{"compound": "Hf2NbMoN4", "space_group": "P3m1, no. 156", "method": "PET-OMat-S (machine-learned potential)", "mean atomic volume [Å^3/atom]": 11.4}
{"compound": "ordered Sn0.5Ge0.5Si2N4", "space_group": "Pm, no. 6", "system": "under uniaxial strain of +2.4% in the [100] direction", "method": "GFN1-xTB (tight binding)", "mean atomic volume [Å^3/atom]": 11.9}
{"compound": "h-ScN", "space_group": "P63/mmc, no. 194", "method": "PBE", "computed direct band gap [eV]": 1.174, "measured": "ScN (rock-salt, Fm-3m): smallest direct gap 2.1 eV"}
{"compound": "ordered Cs0.5Li0.5NbSe3", "space_group": "R32, no. 155", "method": "MACE-MPA-0 (machine-learned potential)", "remark": "without LO-TO splitting", "top zone-centre optical mode [cm⁻¹]": 244}